{"compound": "reaction Si3H8* → SiH3SiHSiH3* + H* on MnP-type RhSi(011)", "method": "non-spin-polarized r2SCAN+rVV10//rev-vdW-DF2 in VASP", "remark": "the same calculation in rev-vdW-DF2 missed its lab check; these minima needn't be the lowest", "forward barrier from the local minimum just before the transition state [eV]": 0.235, "reverse barrier from the local minimum just after the transition state [eV]": 1.066}
{"compound": "O-covered Ir(111) (0.25 ML, fcc sites, 2×2)", "system": "surface O atom (bonded to 3 Ir, and to Hf of the adsorbate; 0.1 Å above the adsorbate-free surface's top heavy atom) beside intact adsorbed HfCl4, coverage 0.98 per nm²", "method": "r2SCAN on r2SCAN+rVV10 geometries", "Bader charge of O (ground state) [e]": -1.00, "Bader charge of O (with the core hole, counting its charge) [e]": -0.72}
{"compound": "pre-reactive complex of the abstraction AlF3 + SiH3 → AlF2 + SiH3F in the gas phase", "system": "doublet", "method": "PW6B95-D3(BJ)//ωB97X-D3(BJ)", "remark": "not checked against measurements", "enthalpy at 298 K relative to the separated reactants [kJ/mol]": -42.1}
{"compound": "free-standing (112) slab of tetragonal (P42/nmc) Hf0.5Zr0.5O2 with 8 cation layers", "system": "indexed on a 3.6 × 3.6 × 5.2 Å cell, Hf and Zr in alternate planes, with 1 × (3 O replaced by 2 N) on each face per 37 Å² cell", "method": "r2SCAN+rVV10", "remark": "not checked against measurements; it may have no barrier to the lower form; only metastable", "effective coordination number in cation layer 1 (counted from the face with the higher vacuum level)": 4.8, "effective coordination number in cation layer 2 (counted from the face with the higher vacuum level)": 6.4, "effective coordination number in cation layer 3 (counted from the face with the higher vacuum level)": 6.7, "effective coordination number in cation layer 4 (counted from the face with the higher vacuum level)": 6.2, "effective coordination number in cation layer 5 (counted from the face with the higher vacuum level)": 6.2, "effective coordination number in cation layer 6 (counted from the face with the higher vacuum level)": 6.9}
{"compound": "near-interfacial nitrogen vacancy in the Si3N4/Si(001) system", "system": "0.1 Å into the Si from interface 1, at a site bonded to 3 Si", "method": "r2SCAN", "remark": "one site in one model; the same calculation in HSE06 missed its lab check", "effective correlation energy U (charge 0) [eV]": 0.46}
{"compound": "reactant complex of the gas-phase oxidative addition CoCp(CO) + N2H4 → Co(NH2)2Cp(CO)", "system": "triplet", "method": "r2SCAN-D4//ωB97X-D3(BJ)", "remark": "not checked against measurements", "enthalpy at 298 K relative to the separated reactants [kJ/mol]": -61.5}
{"compound": "potassium–xenon neutral-atom pair in isolation", "system": "lowest electronic state found, classical scattering by the repulsive part of the potential, by centre-of-mass energy", "method": "scalar-relativistic PBE0", "remark": "not checked against measurements", "momentum-transfer cross section (at 100 eV) [Å²]": 5.34, "momentum-transfer cross section (at 300 eV) [Å²]": 3.04, "momentum-transfer cross section (at 1000 eV) [Å²]": 1.47, "momentum-transfer cross section (at 3000 eV) [Å²]": 0.717}
{"compound": "SiH(NMe2)3 adsorbed on β-Si3N4(0001) with 6.0 NH2 and 6.0 NH per nm²", "system": "coverage 0.67 per nm², intact", "method": "rev-vdW-DF2//r2SCAN+rVV10", "remark": "not checked against measurements", "adsorption energy (negative if bound) [eV]": -0.58}
{"compound": "gaseous LuH2", "system": "name: lutetium dihydride", "method": "ωB97M-V//ωB97X-D3(BJ)", "change in the cation's energy on relaxing from the neutral's geometry [eV]": -0.10, "change in the anion's energy on relaxing from the neutral's geometry [eV]": -0.07}
{"compound": "clean NiAl(110)", "system": "surface Ni atom (bonded to 8 Al and 6 Ni; 2.1 Å below the surface's top heavy atom; one of 8 alike)", "method": "r2SCAN on r2SCAN+rVV10 geometries", "Bader charge of Ni (ground state) [e]": -1.69, "Bader charge of Ni (with the core hole, counting its charge) [e]": -0.78}
{"compound": "beta-Ga2O3", "space_group": "C2/m", "system": "interstitial Li, charge +1, atom: Li with 4 O at 1.75 to 2.24 Å and 4 Ga at 2.30 to 2.61 Å, part of the defect", "method": "r2SCAN", "Bader charge of Li (ground state) [e]": 0.82}
{"compound": "an isolated pair of neutral C and Mo atoms", "system": "lowest electronic state found, relative to the separate atoms", "method": "scalar-relativistic PBE0", "remark": "not checked against measurements", "interaction energy (1.5 Å apart) [eV]": -4.004}
{"compound": "gas-phase electron-impact dissociative ionization GeClBr3 + e⁻ → Cl⁺ + GeBr3 + 2e⁻", "method": "CCSD(T)//ωB97X-D3(BJ)", "remark": "not checked against measurements", "thermochemical threshold energy at 0 K [eV]": 16.59}
{"compound": "hydroxylated m-HfO2(-111) with 2.3 terminal and 2.3 bridging OH groups per nm²", "system": "band of the rock of CH3 bonded to C (mixed with the C-C stretch of CH3 bonded to C; the lower in wavenumber of 2 such; one mode per cell) at the reacting site after the step OH* + EtSH → SEt* + H2O, 1.3 nm² cell", "method": "PBEsol", "remark": "not checked against measurements; the product may have lower forms; rough, from few k-points", "infrared intensity (per cell, summed over both in-plane directions) [km/mol]": 9.4}
{"compound": "amorphous InGaZnO4 (cooled at 3 K/ps)", "system": "In atom (bonded to 5 O; 2.61 Å from the defect) at interstitial H (charge +1; as a hydroxyl; nearest metals Zn at 2.5 Å, In at 2.6 Å, Ga at 2.9 Å, Zn at 2.9 Å and Zn at 3.1 Å)", "method": "HSE06 on r2SCAN geometries", "remark": "such values missed their lab check, which had only other elements; a learned potential made the glass; includes a lasting rearrangement of the glass", "quadrupole coupling C_Q of ¹¹⁵In [MHz]": -255}
{"compound": "CO adsorbed on AlN(0001) with NH2 on 3/4 of the top Al atoms and NH3 on the remaining 1/4", "system": "coverage 1.00 per nm², intact", "method": "RPBE-D3//r2SCAN+rVV10", "remark": "not checked against measurements; the slab has an unscreened polarization field", "adsorption energy (negative if bound) [eV]": -0.15}
{"compound": "Si-doped m-HfO2 (P21/c), 6.25 cat% Si", "system": "clamped to the polar phase's (111) plane at -2% biaxial strain, in its own lowest orientation, one quasi-random Hf30Si2O64 cell", "method": "r2SCAN", "remark": "not checked against measurements; the monoclinic phase is strongly distorted", "energy relative to the polar Pca21 film [meV per formula unit]": -48.6}
{"compound": "wurtzite zinc monoxide", "system": "Pd dopant on a Zn site (Pd_Zn), net spin 2 μB at charge 0 and 1 μB at charge -1", "method": "HSE06 + one-dimensional multiphonon theory", "remark": "other routes probably dominate; such values missed their lab check badly, and real capture can be far faster", "direct multiphonon capture cross-section at 300 K (hole capture at charge -1) [cm²]": 5.6e-22, "direct multiphonon capture cross-section at 150 K (hole capture at charge -1) [cm²]": 2e-23, "direct multiphonon capture cross-section at 450 K (hole capture at charge -1) [cm²]": 7.1e-21, "direct multiphonon capture coefficient at 300 K (hole capture at charge -1) [cm³/s]": 5e-15, "activation energy of the capture cross-section near 300 K (hole capture at charge -1) [eV]": 0.15}
{"compound": "dried amorphous SiO2, with strained, exposed Si and 1.4 free OH per nm²", "system": "aniline adsorbed, 1.45 nm² cell", "method": "transition-state theory on ωB97M-V//r2SCAN+rVV10", "remark": "not checked against measurements; one patch of a glass that a learned potential made; the slab has a lower form", "Arrhenius activation energy of molecular desorption (250 °C) [eV]": 1.72, "log10 of the rate constant of molecular desorption in s⁻¹ (150 °C)": -2.0, "log10 of the rate constant of molecular desorption in s⁻¹ (250 °C)": 1.9, "log10 of the rate constant of molecular desorption in s⁻¹ (350 °C)": 4.5, "log10 of the rate constant of molecular desorption in s⁻¹ (450 °C)": 6.4}
{"compound": "TiC (titanium(IV) carbide)", "space_group": "Fm-3m", "system": "(311) slab, 15.7 Å slab, relaxed in the 1×1 cell, cut between atomic planes 0.65 Å apart, with C outermost on one side and Ti on the other, on the side cut with Ti outermost, for the outermost Ti atom", "method": "r2SCAN", "remark": "may depend on the slab's thickness; r2SCAN probably overstates the clean faces' magnetism", "outward displacement from the bulk site [Å]": -0.17, "lateral displacement from the bulk site [Å]": 0.11, "Bader charge [e]": 1.33, "shortest Ti-C distance [Å]": 2.011, "atomic magnetic moment [μB]": 0.37}
{"compound": "4H-carborundum", "system": "Cd dopant on a Si site (Cd_Si), in its lowest form at each charge", "method": "DD-r2SCAN", "remark": "not checked against measurements", "relaxation volume (charge 0) [Å³]": 10.3, "slope of the formation energy with tensile biaxial strain in the (001) plane (charge 0) [meV/%]": -206, "slope of the formation energy with tensile strain under uniaxial stress along [100] (charge 0) [meV/%]": -82}
{"compound": "wz-CoO(0001) with 5.7 bridging OH nm⁻², as a model of the native oxide on cobalt", "system": "MoCl5 adsorbed on a full inhibitor layer of aniline (bound by aniline + OH* → C6H6N* + H2O; 3.6 per nm²), 1.40 nm² cell", "method": "transition-state theory on HSE06-D3(BJ)//r2SCAN+rVV10", "remark": "not checked against measurements; it binds more strongly between the inhibitors; the adsorbed precursor is ionized, so this holds only at about one per cell; with estimated vibrations", "Arrhenius activation energy of molecular desorption (400 °C) [eV]": 1.79, "log10 of the rate constant of molecular desorption in s⁻¹ (250 °C)": -1.0, "log10 of the rate constant of molecular desorption in s⁻¹ (400 °C)": 2.9, "log10 of the rate constant of molecular desorption in s⁻¹ (550 °C)": 5.3}
{"compound": "As_2O≡Ga• centre near the interface of Al2O3 on Ga-terminated GaAs(001)", "system": "0.5 Å into the GaAs from interface 2, the lower cation-terminated (001) face of GaAs against Al2O3, total charge 0, reaction: Ga• + HF → Ga-F + H", "method": "RPBE", "remark": "one path at one site in one model; the released atom ends up bonded, not free; not checked against measurements", "forward barrier [eV]": 0.09}
{"compound": "amorphous oxide with a metal composition of In:Ga:Zn = 3:2:1", "system": "O atom (of a hydroxyl; neighbours Zn at 2.05 Å (which has 5 O), In at 2.16 Å (6 O), In at 2.63 Å (6 O); H at 0.975 Å; 0.97 Å from the defect) at interstitial H (charge +1; as a hydroxyl; nearest metals Zn at 2.4 Å, Ga at 2.5 Å, In at 2.6 Å, In at 2.9 Å and Ga at 3.0 Å)", "method": "LAK on r2SCAN geometries", "remark": "such values missed their lab check; a learned potential made the glass", "quadrupole coupling C_Q of ¹⁷O [MHz]": -5.96, "field-gradient asymmetry η": 0.67}
{"compound": "gaseous THF", "system": "name: tetrahydrofuran", "method": "ωB97M-V//ωB97X-D3(BJ)", "vertical ionization energy [eV]": 9.46, "adiabatic ionization energy [eV]": 9.22}
{"compound": "N at the coincidence interface of Ru(0001) with Ta-terminated WC-type TaN(0001)", "system": "one solute atom per 1.01 nm², matched at 16:13 surface cells, rotated by 13.9°, TaN strained by 2.2% and 2.2%", "method": "RPBE", "remark": "the same calculation in r2SCAN missed its lab check; an idealized interface, with no sites tried inside the TaN; the conductor would break within itself first", "Rice-Wang change in the work of separation per solute atom (negative if embrittling) (solute on the Ru fracture surface) [eV]": -0.18}
{"compound": "C2H2* + O* → CHC* + OH* step on the (111) surface of Cu", "method": "RPBE//rev-vdW-DF2", "activation barrier from the separately adsorbed reactants [eV]": 1.14}
{"compound": "one Ru-for-Si substitution 4.4 Å deep in tetragonal MoSi2(112) with Si termination", "system": "Ru relaxes off the site", "method": "rev-vdW-DF2", "remark": "this method missed its lab check on pure metals", "substitution energy (Ru taken from solid Ru, Si returned to solid Si) [eV]": 2.53}
{"compound": "an isolated pair of neutral Ti and W atoms", "system": "lowest electronic state found, relative to the separate atoms", "method": "scalar-relativistic PBE0", "remark": "not checked against measurements; lacks spin-orbit coupling, which matters here", "interaction energy (1.6 Å apart) [eV]": 1.927, "interaction energy (1.8 Å apart) [eV]": -1.445, "interaction energy (2 Å apart) [eV]": -2.133}
{"compound": "AlMe3 adsorbed on bare α-Al2O3(0001)", "system": "coverage 0.73 per nm², intact", "method": "RPBE-D3//r2SCAN+rVV10", "remark": "not checked against measurements; at best metastable, as a reacted form is lower in r2SCAN+rVV10", "adsorption energy (against half a free Al2Me6 molecule) [eV]": -3.01}
{"compound": "zinc-blende AlP", "space_group": "F-43m", "system": "Ge on Al's site", "method": "DD-RSH-CAM", "remark": "a lower state may be missing; a further charge may be stable; this method missed its lab check", "highest stable charge [e]": 1, "lowest stable charge [e]": 0.00}
{"compound": "the gas-phase abstraction Hf(CH3O)4 + H → Hf(CH3O)3(HCHO) + H2", "method": "PBE0-D3(BJ)//ωB97X-D3(BJ)", "remark": "the same calculation in ωB97M-V missed its lab check on activation energies", "activation enthalpy at 298 K (from separated reactants, doublet path) [kJ/mol]": 6.2}